compound & space group & system & method & remark & result \\
\hline
LaBi$_3$Fe$_4$O$_{12}$ & Pm & - & r2SCAN+rVV10 & - & largest local magnetic moment (spin contribution) 4.071 μ_B \\
Ca$_4$PdIn(010) surface & C2/c & 13.8 Å film & r2SCAN+rVV10 & - & density of states within about 0.2 eV of the Fermi energy 0.638 states/eV per atom \\
Rh$_4$CoNi$_5$(100) surface & C2/m & 12.8 Å film & r2SCAN & - & net magnetic moment μ 1.1 μB/atom \\
beta-Ge3N4 & P63/m & Ni substituting for Ge, 1 in 18 & HSE06 & doubtful & calculated largest gap near E$_F$ 1.039 eV \\
ordered Hf$_{0.6}$Zr$_{0.4}$Se$_{1.2}$Te$_{0.8}$ & P3m1 & Sn$_\text{Zr}$ (site 1 of 2), 1 in 6 & PBEsol & - & density of states within about 0.4 eV of the Fermi energy 0.229 states/eV per atom \\
Ga$_6$Al$_4$AsN$_3$P$_6$ & C2 & - & r2SCAN & - & volume per atom 17 A^3/atom \\
Ga$_2$NP & Cm & Si$_\text{Ga}$ (site 1 of 6), 1 in 12 & r2SCAN & - & energy of substitution 0.7 eV \\
NbVFe$_2$ & P4/mmm & - & r2SCAN & doubtful & cell length a 2.964 Å; c lattice constant 6.225 Å \\
ordered Mg$_{0.4}$Cd$_{0.6}$S & R3m & neutral v$_\text{Mg}$ (site 1 of 2), 30-atom cell, from the pure elements & HSE06 & doubtful: it includes the strain energy of another functional's geometry & formation energy 6.8 eV \\
V$_4$NiGa(100) surface & Cmmm & 9.8 Å film & HSE06 & - & calculated energy band gap 0.0 eV \\
ordered W$_{0.25}$Mo$_{0.75}$S$_{1.75}$Te$_{0.25}$ & Pm & neutral Te$_\text{i}$, 24-atom cell, from the pure elements & MACE-MPA-0+D3(BJ) (machine-learned potential) & doubtful: the cells may differ in a second way, such as a distortion that only some of them made, so their differences needn't come from the stated change & formation energy 2.4 eV \\
chalcopyrite CdSnAs$_2$ & - & Te$_\text{As}$, 1 in 20 & PBEsol & doubtful & energy of substitution 0.0 eV \\
Ga2Al2BN5 & Imm2 & Si substituting for N (site 1 of 5), 10% Si & HSE06 & - & calculated HOMO-LUMO gap 0.000 eV \\
L12 Pt$_3$In & Pm$\bar{3}$m & Nb$_\text{In}$, 1 in 8 & r2SCAN+SOC & - & density of states within about 0.4 eV of the Fermi energy 0.571 states/eV per atom \\
Nb4B2SnS & P-6m2 & - & r2SCAN+SOC & - & density of states within about 0.2 eV of the Fermi energy 0.375 states/eV per atom \\
SrMn$_2$C$_2$(100) surface & I4/mmm & 3.5 Å film & optB88-vdW & - & electron work function 3.8 eV \\